First-principles data

HSE06 on r²SCAN geometries gives an O atom (bonded to 1 In and 2 Ga; 2.66 Å from the defect) at an O vacancy (charge +2; the missing O was bonded to 2 Ga and 2 Zn; nearest metals Zn at 2.1 Å, Ga at 2.3 Å, Ga at 2.4 Å, Zn at 2.4 Å and Ga at 2.9 Å) in low-density a-InGaZnO4 model with ρ = 5.53 g·cm⁻³ (remark: such values missed their lab check; a learned potential made the glass) a ¹⁷O quadrupolar coupling constant C_Q of 5.04 MHz.